{"compound": "CaAcTcN4", "space_group": "P21/m", "method": "r2SCAN shifted to the HSE06 gap", "calculated energy difference ΔE (absorption onset minus band gap) [eV]": 0.50, "lowest photon energy with direct absorption coefficient α_dir ≥ 10 μm⁻¹ [eV]": 3.38, "α_dir(589 nm) [per μm]": 0.00, "ideal solar cell efficiency for a 0.5 μm thick absorber with direct absorption only [%]": 3.7}
{"compound": "rhombohedral La2AgIrO6", "space_group": "R-3", "method": "r2SCAN shifted to the HSE06 gap", "calculated energy difference ΔE (absorption onset minus band gap) [eV]": 0.07, "lowest photon energy with direct absorption coefficient α_dir ≥ 10 μm⁻¹ [eV]": 1.47, "α_dir(589 nm) [per μm]": 56, "ideal solar cell efficiency for a 0.5 μm thick absorber with direct absorption only [%]": 31.1}
{"compound": "monoclinic Cs3Tl3CuBr8", "space_group": "C2/m", "method": "r2SCAN+rVV10 shifted to the HSE06 gap", "calculated energy difference ΔE (absorption onset minus band gap) [eV]": 0.59, "lowest photon energy with direct absorption coefficient α_dir ≥ 10 μm⁻¹ [eV]": 4.34, "α_dir(589 nm) [per μm]": 1.9, "ideal solar cell efficiency for a 0.5 μm thick absorber with direct absorption only [%]": 12.6}
{"compound": "monoclinic K3Bi2ScS6", "space_group": "C2/m", "method": "r2SCAN shifted to the HSE06 gap with spin–orbit coupling", "calculated energy difference ΔE (absorption onset minus band gap) [eV]": 0.28, "lowest photon energy with direct absorption coefficient α_dir ≥ 10 μm⁻¹ [eV]": 2.46, "α_dir(589 nm) [per μm]": 0.055, "ideal solar cell efficiency for a 0.5 μm thick absorber with direct absorption only [%]": 14.7}
{"compound": "orthorhombic LaBiSe3", "space_group": "Pnma", "method": "r2SCAN shifted to the HSE06 gap with spin–orbit coupling", "calculated energy difference ΔE (absorption onset minus band gap) [eV]": 0.04, "lowest photon energy with direct absorption coefficient α_dir ≥ 10 μm⁻¹ [eV]": 1.74, "α_dir(589 nm) [per μm]": 23, "ideal solar cell efficiency for a 0.5 μm thick absorber with direct absorption only [%]": 31.7}
{"compound": "monoclinic GdRuO4", "space_group": "C2/c", "method": "r2SCAN shifted to the HSE06 gap", "calculated energy difference ΔE (absorption onset minus band gap) [eV]": 0.07, "lowest photon energy with direct absorption coefficient α_dir ≥ 10 μm⁻¹ [eV]": 2.62, "α_dir(589 nm) [per μm]": 0.00, "ideal solar cell efficiency for a 0.5 μm thick absorber with direct absorption only [%]": 15.9}
{"compound": "Tl3TmSc2Se6", "space_group": "C2/m", "method": "r2SCAN+rVV10 shifted to the HSE06 gap", "remark": "4f levels left out", "calculated energy difference ΔE (absorption onset minus band gap) [eV]": 1.15, "lowest photon energy with direct absorption coefficient α_dir ≥ 10 μm⁻¹ [eV]": 2.95, "α_dir(589 nm) [per μm]": 0.28, "ideal solar cell efficiency for a 0.5 μm thick absorber with direct absorption only [%]": 7.7}
{"compound": "Hg2GeS", "space_group": "R3m", "method": "r2SCAN+rVV10 shifted to the HSE06 gap", "calculated energy difference ΔE (absorption onset minus band gap) [eV]": 0.64, "lowest photon energy with direct absorption coefficient α_dir ≥ 10 μm⁻¹ [eV]": 1.32, "α_dir(589 nm) [per μm]": 35, "ideal solar cell efficiency for a 0.5 μm thick absorber with direct absorption only [%]": 8.8}
{"compound": "monoclinic CoAsP", "space_group": "P21", "method": "r2SCAN shifted to the HSE06 gap", "calculated energy difference ΔE (absorption onset minus band gap) [eV]": 0.40, "lowest photon energy with direct absorption coefficient α_dir ≥ 10 μm⁻¹ [eV]": 1.16, "α_dir(589 nm) [per μm]": 34, "ideal solar cell efficiency for a 0.5 μm thick absorber with direct absorption only [%]": 10.9}
{"compound": "triclinic MgTi2O4", "space_group": "P1", "method": "r2SCAN+U shifted to the HSE06 gap", "calculated energy difference ΔE (absorption onset minus band gap) [eV]": 0.22, "lowest photon energy with direct absorption coefficient α_dir ≥ 10 μm⁻¹ [eV]": 2.51, "α_dir(589 nm) [per μm]": 0.00, "ideal solar cell efficiency for a 0.5 μm thick absorber with direct absorption only [%]": 14.5}
{"compound": "orthorhombic SrPdS2", "space_group": "Cmcm", "method": "r2SCAN shifted to the HSE06 gap", "calculated energy difference ΔE (absorption onset minus band gap) [eV]": 0.28, "lowest photon energy with direct absorption coefficient α_dir ≥ 10 μm⁻¹ [eV]": 2.64, "α_dir(589 nm) [per μm]": 3.5, "ideal solar cell efficiency for a 0.5 μm thick absorber with direct absorption only [%]": 23.4}
{"compound": "monoclinic Ca2BiSbO6", "space_group": "P21/m", "method": "r2SCAN shifted to the HSE06 gap", "calculated energy difference ΔE (absorption onset minus band gap) [eV]": 1.39, "lowest photon energy with direct absorption coefficient α_dir ≥ 10 μm⁻¹ [eV]": 3.37, "α_dir(589 nm) [per μm]": 0.033, "ideal solar cell efficiency for a 0.5 μm thick absorber with direct absorption only [%]": 2.5}
{"compound": "La2Zr2O5Te2", "space_group": "I4/mmm", "method": "r2SCAN shifted to the HSE06 gap with spin–orbit coupling", "calculated energy difference ΔE (absorption onset minus band gap) [eV]": 0.60, "lowest photon energy with direct absorption coefficient α_dir ≥ 10 μm⁻¹ [eV]": 3.26, "α_dir(589 nm) [per μm]": 1.6, "ideal solar cell efficiency for a 0.5 μm thick absorber with direct absorption only [%]": 15.2}
{"compound": "monoclinic K3Al2P3", "space_group": "P21/m", "method": "r2SCAN+rVV10 shifted to the HSE06 gap", "calculated energy difference ΔE (absorption onset minus band gap) [eV]": 0.06, "lowest photon energy with direct absorption coefficient α_dir ≥ 10 μm⁻¹ [eV]": 2.99, "α_dir(589 nm) [per μm]": 0.00, "ideal solar cell efficiency for a 0.5 μm thick absorber with direct absorption only [%]": 9.7}
{"compound": "monoclinic RhSBr", "space_group": "C2/m", "method": "r2SCAN+rVV10 shifted to the HSE06 gap", "calculated energy difference ΔE (absorption onset minus band gap) [eV]": 0.26, "lowest photon energy with direct absorption coefficient α_dir ≥ 10 μm⁻¹ [eV]": 2.54, "α_dir(589 nm) [per μm]": 1.2, "ideal solar cell efficiency for a 0.5 μm thick absorber with direct absorption only [%]": 18.8}
{"compound": "monoclinic Cs2Sc2ZrTe6", "space_group": "C2/m", "method": "r2SCAN shifted to the HSE06 gap with spin–orbit coupling", "calculated energy difference ΔE (absorption onset minus band gap) [eV]": 0.52, "lowest photon energy with direct absorption coefficient α_dir ≥ 10 μm⁻¹ [eV]": 1.77, "α_dir(589 nm) [per μm]": 22, "ideal solar cell efficiency for a 0.5 μm thick absorber with direct absorption only [%]": 15.1}
{"compound": "rhombohedral Cs3Pm3PaS8", "space_group": "R-3m", "method": "r2SCAN+rVV10 shifted to the HSE06 gap", "remark": "4f levels left out", "calculated energy difference ΔE (absorption onset minus band gap) [eV]": 0.34, "lowest photon energy with direct absorption coefficient α_dir ≥ 10 μm⁻¹ [eV]": 4.49, "α_dir(589 nm) [per μm]": 3.5, "ideal solar cell efficiency for a 0.5 μm thick absorber with direct absorption only [%]": 15.9}
{"compound": "trigonal KMgNiAtO6", "space_group": "P312", "method": "r2SCAN+U shifted to the HSE06 gap", "calculated energy difference ΔE (absorption onset minus band gap) [eV]": 0.39, "lowest photon energy with direct absorption coefficient α_dir ≥ 10 μm⁻¹ [eV]": 2.97, "α_dir(589 nm) [per μm]": 0.00, "ideal solar cell efficiency for a 0.5 μm thick absorber with direct absorption only [%]": 6.1}
{"compound": "monoclinic LaGeTe3", "space_group": "P21/c", "method": "r2SCAN+rVV10 shifted to the HSE06 gap", "calculated energy difference ΔE (absorption onset minus band gap) [eV]": 0.33, "lowest photon energy with direct absorption coefficient α_dir ≥ 10 μm⁻¹ [eV]": 2.10, "α_dir(589 nm) [per μm]": 11, "ideal solar cell efficiency for a 0.5 μm thick absorber with direct absorption only [%]": 21.0}
{"compound": "BaCu2Te2", "space_group": "Fddd", "method": "r2SCAN+rVV10 shifted to the HSE06 gap", "calculated energy difference ΔE (absorption onset minus band gap) [eV]": 0.38, "lowest photon energy with direct absorption coefficient α_dir ≥ 10 μm⁻¹ [eV]": 2.14, "α_dir(589 nm) [per μm]": 9.2, "ideal solar cell efficiency for a 0.5 μm thick absorber with direct absorption only [%]": 21.0}
{"compound": "monoclinic BaPt2P3", "space_group": "P21/c", "method": "r2SCAN shifted to the HSE06 gap", "calculated energy difference ΔE (absorption onset minus band gap) [eV]": 0.41, "lowest photon energy with direct absorption coefficient α_dir ≥ 10 μm⁻¹ [eV]": 1.05, "α_dir(589 nm) [per μm]": 32, "ideal solar cell efficiency for a 0.5 μm thick absorber with direct absorption only [%]": 10.0}
{"compound": "tetragonal Ag2MnF6", "space_group": "P42/mnm", "method": "r2SCAN+U shifted to the HSE06 gap", "calculated energy difference ΔE (absorption onset minus band gap) [eV]": 0.20, "lowest photon energy with direct absorption coefficient α_dir ≥ 10 μm⁻¹ [eV]": 2.79, "α_dir(589 nm) [per μm]": 0.00, "ideal solar cell efficiency for a 0.5 μm thick absorber with direct absorption only [%]": 8.5}
{"compound": "trigonal Li2CeAgBi2", "space_group": "P-3m1", "method": "r2SCAN shifted to the HSE06 gap", "calculated energy difference ΔE (absorption onset minus band gap) [eV]": 0.35, "lowest photon energy with direct absorption coefficient α_dir ≥ 10 μm⁻¹ [eV]": 0.96, "α_dir(589 nm) [per μm]": 52, "ideal solar cell efficiency for a 0.5 μm thick absorber with direct absorption only [%]": 7.3}
{"compound": "rhombohedral Pb4CrSb3O13", "space_group": "R3m", "method": "r2SCAN+U shifted to the HSE06 gap", "calculated energy difference ΔE (absorption onset minus band gap) [eV]": 1.44, "lowest photon energy with direct absorption coefficient α_dir ≥ 10 μm⁻¹ [eV]": 3.81, "α_dir(589 nm) [per μm]": 0.079, "ideal solar cell efficiency for a 0.5 μm thick absorber with direct absorption only [%]": 4.8}
{"compound": "Au2O2(SO4)", "space_group": "Pc", "method": "r2SCAN shifted to the HSE06 gap", "calculated energy difference ΔE (absorption onset minus band gap) [eV]": 0.11, "lowest photon energy with direct absorption coefficient α_dir ≥ 10 μm⁻¹ [eV]": 3.98, "α_dir(589 nm) [per μm]": 0.00, "ideal solar cell efficiency for a 0.5 μm thick absorber with direct absorption only [%]": 7.9}
{"compound": "monoclinic CsMgMnCl6", "space_group": "C2", "method": "r2SCAN+U+rVV10 shifted to the HSE06 gap", "calculated energy difference ΔE (absorption onset minus band gap) [eV]": 0.06, "lowest photon energy with direct absorption coefficient α_dir ≥ 10 μm⁻¹ [eV]": 2.67, "α_dir(589 nm) [per μm]": 0.82, "ideal solar cell efficiency for a 0.5 μm thick absorber with direct absorption only [%]": 13.2}
{"compound": "rhombohedral SnAs2Te4", "space_group": "R-3m", "method": "r2SCAN+rVV10 shifted to the HSE06 gap", "calculated energy difference ΔE (absorption onset minus band gap) [eV]": 0.08, "lowest photon energy with direct absorption coefficient α_dir ≥ 10 μm⁻¹ [eV]": 0.71, "α_dir(589 nm) [per μm]": 120, "ideal solar cell efficiency for a 0.5 μm thick absorber with direct absorption only [%]": 10.8}
{"compound": "Ca4Cu3Zn2P5", "space_group": "P63/mmc", "method": "r2SCAN shifted to the HSE06 gap", "calculated energy difference ΔE (absorption onset minus band gap) [eV]": 1.70, "lowest photon energy with direct absorption coefficient α_dir ≥ 10 μm⁻¹ [eV]": 2.54, "α_dir(589 nm) [per μm]": 0.39, "ideal solar cell efficiency for a 0.5 μm thick absorber with direct absorption only [%]": 3.3}
{"compound": "tetragonal CsTcF8", "space_group": "P4/nmm", "method": "r2SCAN shifted to the HSE06 gap", "calculated energy difference ΔE (absorption onset minus band gap) [eV]": 0.40, "lowest photon energy with direct absorption coefficient α_dir ≥ 10 μm⁻¹ [eV]": 3.65, "α_dir(589 nm) [per μm]": 0.00, "ideal solar cell efficiency for a 0.5 μm thick absorber with direct absorption only [%]": 3.5}
{"compound": "tetragonal CaMg14TiO16", "space_group": "P4/mmm", "method": "r2SCAN+U shifted to the HSE06 gap", "calculated energy difference ΔE (absorption onset minus band gap) [eV]": 1.71, "lowest photon energy with direct absorption coefficient α_dir ≥ 10 μm⁻¹ [eV]": 4.23, "α_dir(589 nm) [per μm]": 0.015, "ideal solar cell efficiency for a 0.5 μm thick absorber with direct absorption only [%]": 1.1}
{"compound": "trigonal KNaPb2As2", "space_group": "P3m1", "method": "r2SCAN+rVV10 shifted to the HSE06 gap", "calculated energy difference ΔE (absorption onset minus band gap) [eV]": 0.24, "lowest photon energy with direct absorption coefficient α_dir ≥ 10 μm⁻¹ [eV]": 1.76, "α_dir(589 nm) [per μm]": 22, "ideal solar cell efficiency for a 0.5 μm thick absorber with direct absorption only [%]": 13.8}
{"compound": "monoclinic Sr3Fe2IrO9", "space_group": "C2/m", "method": "r2SCAN+U shifted to the HSE06 gap", "calculated energy difference ΔE (absorption onset minus band gap) [eV]": 0.01, "lowest photon energy with direct absorption coefficient α_dir ≥ 10 μm⁻¹ [eV]": 1.87, "α_dir(589 nm) [per μm]": 28, "ideal solar cell efficiency for a 0.5 μm thick absorber with direct absorption only [%]": 30.7}